Compound & System & Theory & Remark & Result \\
\hline
silver in fcc copper at the (111)/(-1-15)[1-10] asymmetric tilt boundary (Σ = 9) & solute coverage of one atom per 1.00 nm² & RPBE & only its sign in r2SCAN was checked against measurements & effect of solute on work of separation, per solute atom, Rice-Wang (positive = cohesion-enhancing, negative = embrittling), without solute rearrangement to other surface sites -0.14 eV \\
B at the Σ13 (510)[001] symmetric tilt grain boundary in bcc Mo & one solute atom per 0.76 nm² & DFT (r2SCAN) & only its sign was checked against measurements & Rice-Wang change in cleavage work per impurity atom (negative when embrittling), impurity at its minimum-energy site on either cleaved surface 0.80 eV; W_sep(segregated) − W_sep(clean), solute at the lowest-energy site on either fracture surface 0.17 J/m² \\
Nb-doped (10-11)[1-210] symmetric tilt GB in hcp Ru & solute coverage of one atom per 0.66 nm² & DFT (r2SCAN) & only its sign was checked against measurements & effect of solute on work of separation, per solute atom, Rice-Wang (positive = cohesion-enhancing, negative = embrittling), without solute rearrangement to other surface sites 0.20 eV; work of separation with solute minus that without, per area (solute not moved to another surface site after cleavage) 0.05 J/m² \\
C at the Cu(111)/TiN(111) coincidence interface with N-terminated TiN & area per solute 0.66 nm², supercell with 4:3 surface cells, rotation angle 30°, in-plane strains in TiN of -2.4% and -2.4% & RPBE & the same calculation in r2SCAN missed its lab check; an idealized interface, with no sites tried inside the TiN & Rice-Wang change in work of separation per solute atom, solute on the TiN fracture surface (negative if embrittling) -1.44 eV \\
Si substituting for Ni at the Σ3 (112)[1-10] symmetric tilt grain boundary in NiAl with the CsCl structure & solute coverage of one atom per 0.80 nm² & RPBE & not checked against measurements & Rice-Wang change in cleavage work per impurity atom (negative when embrittling), impurity at its minimum-energy site on either cleaved surface -1.45 eV \\
Ta substituting for Rh at the Σ3 (112)[1-10] symmetric tilt grain boundary in RhAl with the CsCl structure & solute coverage of one atom per 0.87 nm² & DFT (PBEsol) & not checked against measurements & Rice-Wang change in cleavage work per impurity atom (negative when embrittling), impurity at its minimum-energy site on either cleaved surface 0.11 eV \\
Al3Sc (L12, Cu3Au structure type), Σ5 (310)[001] symmetric tilt GB, Si on Al site & solute coverage of one atom per 1.06 nm² & DFT (r2SCAN) & not checked against measurements & Rice-Wang change in cleavage work per impurity atom (negative when embrittling), impurity at its minimum-energy site on either cleaved surface -0.27 eV; W_sep(segregated) − W_sep(clean), solute at the lowest-energy site on either fracture surface -0.04 J/m²; E(solute at its most stable site on either fracture surface) − E(solute substituted in bulk Al3Sc) -0.82 eV \\
Mn at the Σ5 symmetric tilt grain boundary on the (310) plane with [001] tilt axis in fcc Ir & solute coverage of one atom per 0.94 nm² & RPBE & only its sign in r2SCAN was checked against measurements & effect of solute on work of separation, per solute atom, Rice-Wang (positive = cohesion-enhancing, negative = embrittling), without solute rearrangement to other surface sites 0.08 eV \\
substitutional Cl on the Si site at the CoSi2(111)/3C-SiC(111) coincidence interface (both sides Si-terminated) & area per solute 1.10 nm², supercell with 9:13 surface cells, rotation angle 13.9°, in-plane strains in SiC of 1.5% and 1.5% & DFT (PBEsol) & the same calculation in r2SCAN missed its lab check; an idealized interface, with no sites tried inside the SiC & Rice-Wang change in work of separation per solute atom, solute on the CoSi2 fracture surface (negative if embrittling) -1.76 eV \\
Ta_Ru at the Σ5 (310)[001] STGB of CsCl-type RuAl & solute coverage of one atom per 0.84 nm² & RPBE & not checked against measurements & Rice-Wang change in cleavage work per impurity atom (negative when embrittling), impurity at its minimum-energy site on either cleaved surface -0.33 eV \\
F interstitial at the Σ3 (111)[1-10] symmetric tilt grain boundary in CsCl-type IrAl & solute coverage of one atom per 0.62 nm² & DFT (PBEsol) & not checked against measurements; the fracture surfaces are metastable & Rice-Wang change in cleavage work per impurity atom (negative when embrittling), impurity at its minimum-energy site on either cleaved surface -2.97 eV \\